Crystal	Space group	System	Theory	Remark	Result
In-Ga-Zn oxide (amorphous, 10:1:1 metal atomic ratio)	-	O atom (neighbours In at 2.01 Å (which has 6 O), In at 2.10 Å (6 O), In at 2.11 Å (6 O)), defect-free, quenched sample 7, 1 eV broadening, energy scale calibrated to ZnO's measured peak	r²SCAN with a full core hole	such values missed their lab check; a learned potential made the glass	photon energy at which the O K-edge absorption cross section first reaches 0.25 Mb 531.08 eV; center of gravity of the O K-edge absorption from 528 to 548 eV 538.73 eV; E_peak (O K-edge XAS, peak 1 of 5) 533.0 eV; O K-edge absorption peak energy (2nd of 5 peaks) 536.4 eV; O K-edge XAS peak energy E_peak (3rd of 5) 539.3 eV; energy position of peak 4 of 5 in the O K-edge X-ray absorption near-edge structure 542.9 eV
fluorinated (0001)-oriented alpha-phase Al2O3, fluorine areal density 10.2×10¹⁴ cm⁻²	-	top Al atom (originally bonded to 3 F and 3 O) carrying 2 H (the surface has 2 F fewer), in a rebuilt form of the surface, 1.37 nm² cell	r²SCAN+rVV10	a state may be metastable; the surface has many rebuilt forms, and lower ones may exist	outward displacement Δz of the aluminum atom -0.50 Å
a free-standing (101) film of 6 cation layers cut from tetragonal (P42/nmc) HfO2	-	indexed on a 3.6 × 3.6 × 5.2 Å cell, with 2 H2O taken up on each face, doped with 1 La for Hf and 1 interstitial H per 45 Å² cell, dopants in the second cation layer at the face with the lower vacuum level before doping	r²SCAN+rVV10	not checked against measurements; the doped film is only metastable	E_sol (from H2O and hexagonal La2O3, releasing m-HfO2) -0.190 eV per La
zinc-blende GaAs	F-43m	Sb on Ga's site, net spin 1 μB at charge +1 and 0 μB at charge 0	HSE06 + one-dimensional multiphonon theory	such values missed their lab check badly, and real capture can be far faster	electron capture cross-section σ_n at 300 K via direct multiphonon emission, defect charge q = +1 before capture 1.4e-13 cm²; electron capture cross-section σ_n at 150 K via direct multiphonon emission, defect charge q = +1 before capture 1.3e-13 cm²; electron capture cross-section σ_n at 450 K via direct multiphonon emission, defect charge q = +1 before capture 1.2e-13 cm²; direct multiphonon rate coefficient for electron capture at T = 300 K into the defect with initial charge q = +1 6.6e-06 cm³/s; thermal activation energy of σ_n near 300 K, electron capture at q = +1 0.00 eV
clean (111) surface of iridium	-	band of the symmetric C-H stretch of CH3 bonded to Pt (2 modes per cell) at the reacting site after the step Pt(MeCp)Me3 → Pt(MeCp)Me2* + Me*, 1.0 nm² cell	r²SCAN+rVV10	other bonds also changed, which the equation doesn't show; the product may have lower forms	average length of the stretching bonds 1.093 Å; longitudinal Cartesian force constant between the bonded atoms 30.4 eV/Å²
NbN (niobium mononitride)	P-6m2, No. 187	Ir diffusion by exchange with a vacancy, on Nb's site, paired with a vacancy of Nb	optB86b-vdW on r²SCAN geometries	the same calculation in r2SCAN missed its lab check	extrinsic diffusion activation energy (fixed vacancy concentration) 2.02 eV
F- and NH-terminated amorphous Si3N4 (4.3 and 4.3 per nm², respectively)	-	surface Si atom (bonded to F and 3 N; 1.7 Å below the adsorbate-free surface's top heavy atom) beside adsorbed atomic O, coverage 0.86 per nm²	r²SCAN+rVV10	one small patch, and a learned potential made the glass; the surface is metastable, as it has a lower form; a bond of the surface opens	silicon–fluorine bond length 1.59 Å; shortest Si–N bond 1.70 Å; longest Si–N bond length 1.72 Å
GaN (gallium(III) nitride)	-	B_{Ga}–Ga_{i}, charge 0, spin 1/2, about Cs symmetry, nucleus: Ga with 4 N at 1.97 to 2.01 Å, 2.5 Å from the atom with the most spin	r²SCAN on HSE06 geometries	the isotropic part lacks core polarization; in a test radical the isotropic part was over 25% off the all-electron value	gallium-69 contact hyperfine constant 40.1 MHz; b(⁶⁹Ga) (axial hf term, A∥ = a + 2b) 4.85 MHz
bare In0.5Ga0.5As(110) surface	-	surface Ga atom (bonded to 3 As, and to O of the adsorbate; 2.6 Å below the adsorbate-free surface's top heavy atom) beside intact adsorbed O2, coverage 0.69 per nm²	PBEsol ΔSCF on r²SCAN+rVV10 geometries	its lab check passed, but had no case like this; the alloy is an ordered stand-in; its calibration, in a metal, may not carry over; a bond of the surface opens	Ga 2p3/2 core ionization energy (relative to the vacuum level of the surface with no adsorbate, calibrated using one experimental peak) 1121.72 eV
Si3N4 on the polar faces of Al0.25Ga0.75N	-	N vacancy (charge -1; 2.3 Å into the amorphous Si3N4 from the interface at the N face (000-1) of Al0.25Ga0.75N; nearest its centre are H at 1.2 Å, N at 1.8 Å and Si at 2.0 Å) in a stack	PBEsol on HSE06 geometries	atoms' shifts narrowly missed their lab check; one small model of the interface; includes a wider rearrangement of the stack; a bond of the stack has broken; a lower structure may be missing	initial-state Si 2p binding energy shift due to the defect, for a single atom 2.5 Å from the defect centre -1.06 eV; defect-induced N 1s XPS binding energy shift in the initial-state approximation for the one atom of the lower-valued of 2 types located 2.6 Å from the center of the defect -0.21 eV
amorphous Ga-Zn-O with Ga:Zn = 1:1	-	O atom (bonded to 2 Ga and 1 Zn; 3.60 Å from the defect) at an O vacancy with one H 3.9 Å away (charge -1; as H on metal; the missing O was bonded to 3 Ga; the metals nearest to the vacant site are Ga at 1.3 Å, Ga at 1.5 Å, Zn at 1.8 Å, Zn at 3.2 Å and Zn at 3.3 Å)	DFT-r2SCAN	such values missed their lab check; a learned potential made the glass; metals trap two of the electrons	C_Q(¹⁷O) 5.50 MHz; asymmetry parameter of the nuclear quadrupole interaction 0.70
isolated Au atom adsorbed at the B-type ledge of Co(0001) (triangular microfacet geometry)	-	-	transition-state theory on r²SCAN+rVV10 with RPBE's prefactor	this method missed its lab check on barriers; only a scale, as the barrier is under 3 kT	intralayer hop rate per path on the terrace, 25 °C 6.3e+10 s⁻¹; intralayer hop rate per path on the terrace, 100 °C 1.1e+11 s⁻¹; intralayer hop rate per path on the terrace, 250 °C 2e+11 s⁻¹; intralayer hop rate per path on the terrace, 400 °C 2.8e+11 s⁻¹
aminated monoclinic HfO2(001), with 3.8 bridging NH2 and 3.8 bridging OH per nm², then modified (added HF: 0.9 per nm²)	-	recoil ejection of F from the surface, kick along the outward normal to the F atom, which has 2 F-Hf bonds to the surface and lies 1.60 Å below the highest atom, 1.06 nm² cell at 0 K	PBEsol on r²SCAN geometries	not checked against measurements	energy to remove a neutral F atom to infinity without relaxation 7.65 eV
α-cristobalite SiO2(101) with 4.9 single silanols per nm²	-	reaction Si-O-H* + LaCp3 → Si-O-La(C5H5)2* + CpH (next cycle's ligand exchange; following O-H* + SiCl4 → O-SiCl3* + HCl and then O-SiCl3* + H2O → O-SiCl2(OH)* + HCl and then O-SiCl2(OH)* + H2O → O-SiCl(OH)2* + HCl and then O-SiCl(OH)2* + H2O → O-Si(OH)3* + HCl; the grafted Si is bonded to one O of the surface), 1.63 nm² cell	HSE06-D3(BJ)//r²SCAN+rVV10	-	vacuum-aligned lowest empty level of the slab after reaction and purge of any gaseous product -1.51 eV
Cu2O (dicopper oxide)	Pn-3m, No. 224	Cl_{O}–Zn_{Cu}, in its lowest form at each charge	DFT-r2SCAN	not checked against measurements	defect relaxation volume in charge state +1 at E_F = E_VBM 15.0 Å^3; relaxation volume in charge state +1 with the Fermi level at the conduction band minimum 17.9 Å^3
hexagonal La2O3	P-3m1	F on O's site next to a vacancy of O, charge -2, spin 3/2, on the O site with 6 La at a mean 2.73 Å and the O site with 4 La at a mean 2.39 Å, about Cs symmetry, nucleus: La with 6 O at 2.31 to 2.73 Å and 1 F at 2.96 Å, 3.83 Å from the atom with the most spin	DFT-HSE06	hardly checked against measurements for such a metal; the ground state is unsure; the orbital term is left out, and may be large; the isotropic part lacks core polarization	smallest-magnitude principal value of the ¹³⁹La hyperfine tensor 72.3 MHz; intermediate-magnitude principal value of the HFC tensor A(¹³⁹La) 72.4 MHz; lanthanum-139 principal hyperfine constant A_zz (largest in magnitude) 98.3 MHz
rutile titania	P42/mnm, No. 136	Au_{Ti} center, net spin 1 μB at charge -2 and 0 μB at charge -3, in a metastable form at charge -2	DD-r²SCAN	depends on the cell's size; the host also self-traps holes; a lower state was found; such values missed their lab check	emission FWHM at 0 K for hole capture in charge state -3 0.42 eV
wurtzite-structured Al0.86B0.14N(0001) thin film with nitrogen-terminated WN(0001) top and bottom electrodes shorted together	-	8 cation planes thick, ordered alloy with zigzag chains of the rarer cation, NiAs-type WN strained to fit the film, abrupt single-domain model, at the interface that the polarization points toward	r²SCAN+rVV10	not checked against measurements; the electrode is strained by up to 5.5%; an electrode reconstructed	film–electrode spacing, measured from the outermost cations to the first electrode plane 1.82 Å; buckling of the interfacial electrode plane 0.11 Å; σ_Bader (electrode half next to the interface) -7.94 e/nm²; average net charge on the film's outermost nitrogen atoms from Bader analysis -2.31 e; maximum height of the film's N atoms above its outermost cation plane -0.54 Å
In-Ga-Zn oxide (amorphous, 4:1:1 metal atomic ratio)	-	O atom (of a hydroxyl; neighbours In at 2.28 Å (which has 6 O), In at 2.41 Å (6 O), In at 2.48 Å (6 O); H at 0.965 Å; 0.97 Å from the defect) at interstitial H (charge +1; as a hydroxyl; nearest metals In at 2.7 Å, Zn at 2.7 Å, Zn at 2.8 Å, In at 2.8 Å and In at 2.9 Å), 1 eV broadening, energy scale calibrated to ZnO's measured peak	r²SCAN with a full core hole	not checked against measurements; a learned potential made the glass	absolute height of the 1st of 3 peaks in the oxygen K-edge absorption spectrum 1.24 Mb; absolute height of the 2nd of 3 peaks in the oxygen K-edge absorption spectrum 1.20 Mb; σ_peak (O K-edge XAS, peak 3 of 3) 0.44 Mb
α-quartz germanium oxide	-	Hf_{Ge}–Hf_{Ge}, charge +1, spin 1/2, about C1 symmetry, nucleus: Hf with 4 O at 1.91 to 2.09 Å, part of the defect, 2.09 Å from the atom with the most spin	DFT-HSE06	a lower, rearranged state exists	Voronoi spin population of the atom -0.005 electrons; site-projected net spin of s character (PAW sphere) -0.001 electrons; N_p↑ − N_p↓ in the atom's PAW sphere 0.001 electrons; d-orbital spin population in the atom's PAW sphere -0.010 electrons
glassy In2O3	-	O atom (bonded to 3 In; 2.90 Å from the defect) at interstitial H (charge -1; as H on metal; nearest metals In at 1.9 Å, In at 2.0 Å, In at 2.8 Å, In at 3.0 Å and In at 3.3 Å)	DFT-r2SCAN	such values missed their lab check; a learned potential made the glass; usually not the lowest form at this charge	C_Q(¹⁷O) 5.39 MHz; asymmetry parameter of the nuclear quadrupole interaction 0.52
Mo (molybdenum)	Im-3m, No. 229	ordered alloy formed by replacing 1 out of every 16 Mo atoms with S, neutral Mo15S cell of symmetry P4mm, in tension along [100], other stresses relaxed	DFT-r2SCAN	the cell distorts with no load, and only one orientation of that was followed	bond length d of the most stretched Mo–Mo pair at a tensile strain of 0% 3.215 Å; bond length d of the most stretched Mo–Mo pair at a tensile strain of 1% 3.253 Å; bond length d of the most stretched Mo–Mo pair at a tensile strain of 2.5% 3.311 Å; bond length d of the most stretched Mo–Mo pair at a tensile strain of 5% 3.409 Å; bond length d of the most stretched Mo–Mo pair at a tensile strain of 7.5% 3.516 Å; bond length d of the most stretched Mo–Mo pair at a tensile strain of 10% 3.645 Å
the transition state of the gas-phase ligand exchange RuCl4 + SiH(CH3)3 → RuHCl3 + SiCl(CH3)3	-	singlet path	ωB97X-D3(BJ)	-	length of the Ru-Cl bond being cleaved 2.24 Å; Ru–Cl Mayer BO (bond being broken) 0.81; length of the Si-H bond being cleaved 1.82 Å; Si–H Mayer BO (bond being broken) 0.28; d(Ru–H) of the forming bond 1.61 Å; forming-bond Ru-H Mayer BO 0.59
SiHI2* → SiHI* + I* on the Si/Ti-terminated C54-TiSi2(131) surface (lattice parameters a < b < c)	-	-	rev-vdW-DF2	this method missed its lab check	intrinsic activation energy of the surface step, from the adsorbed reactant 0.04 eV
MoSi2 (molybdenum disilicide)	I4/mmm, No. 139	(001) cleavage through a layer of substitutional Ni on Mo sites, C11b structure, 2.44 Ni per nm² or 1 per 4 primitive cells of the plane, neutral cell, cut between atomic planes 1.33 Å apart, with Si outermost on both sides	DFT-r2SCAN	-	cleavage stress σ at an opening of 2.2 Å (unrelaxed) 4.62 GPa
In-Ga-Zn oxide (amorphous, 1:3:6 metal atomic ratio)	-	Ga atom (bonded to 4 O and 1 H; to 4 O without the defect; 1.96 Å from the defect) at interstitial H (charge -1; as H on metal; nearest metals Ga at 1.6 Å, Ga at 2.0 Å, Ga at 2.9 Å, In at 3.0 Å and Zn at 3.3 Å)	HSE06 on r²SCAN geometries	such values missed their lab check; a learned potential made the glass; usually not the lowest form at this charge	C_Q(⁷¹Ga) -16.2 MHz
amorphous Ga-Zn-O with Ga:Zn = 5:1	-	O atom (bonded to 3 Ga and 1 Zn at 1.89 to 2.07 Å), defect-free, quenched sample 3	r²SCAN with semicore states	such values missed their lab check; a learned potential made the glass; the sign means little, as η is near 1	C_Q(¹⁷O) -2.42 MHz
4H-silicon carbide	-	Sc_{Si}–O_{i}, in its lowest form at each charge	DFT-HSE06	not checked against measurements	lowest principal value of the defect elastic dipole, q = -1, Fermi energy at the valence-band maximum (expansion positive) 15.3 eV; elastic dipole P_mid (intermediate eigenvalue, positive for outward expansion of the crystal), charge -1, E_F = VBM 23.6 eV; maximum principal elastic dipole, charge -1, E_F − E_VBM = 0 (positive for expansion) 43.9 eV
(111) face of bare aluminum	-	ordered monolayer of the sulfonic acid C18H38O3S (R-SO3H → RSO3* + ½ H2, R = octadecyl), 3.63 molecules per nm², 1 per cell	optB88-vdW on rev-vdW-DF2 geometries	not checked against measurements; noisy by about 0.05 eV	bare-substrate work function 4.23 eV
neutral aqueous hydrolysis of Si(OH)2F–OSi(OH)3 (a cluster mimicking SiO2) at the Si–O bond	-	4 further explicit waters, in pure water, associative path	ωB97M-V/SMD//B3LYP-D4	this method missed its lab check	Gibbs energy of the third reaction intermediate (adduct) minus the summed Gibbs energies of the individual reactants at 25 °C 45.0 kJ/mol; G(TS4) − G(separated reactants) for Si-O cleavage at 25 °C 48.0 kJ/mol; G(product complex) − G(separated reactants) at 25 °C 22.7 kJ/mol
monoclinic ZrO2	P21/c	Cl on O's site next to Sc on Zr's site, charge +2, on the O site with 3 Zr at 2.05 to 2.16 Å	DFT-r2SCAN	-	Bader partial charge q on one oxygen atom lying 1.9 Å from the defect center -0.94 e; Bader partial charge q on one oxygen atom lying 2.3 Å from the defect center -1.30 e; Bader partial charge q on one oxygen atom lying 2.4 Å from the defect center -1.35 e; Bader partial charge q on one oxygen atom lying 2.8 Å from the defect center -1.21 e; Bader partial charge q on one oxygen atom lying 2.9 Å from the defect center -1.34 e; Bader partial charge q on one zirconium atom lying 2.9 Å from the defect center 2.63 e
Si(100)-(2×1) with the dangling bond of every dimer atom saturated by one F	-	Al atom (bonded to 3 C, and to F of the surface) of intact adsorbed AlEt3, coverage 0.85 per nm²	r²SCAN on r²SCAN+rVV10 geometries	at best metastable, as a reacted form is lower	ground-state Bader charge of Al 2.28 e; q_Bader(Al) with the core hole (hole charge included) 2.31 e; adsorbate Bader electron gain in the core-hole state (overstates charge transfer) 0.11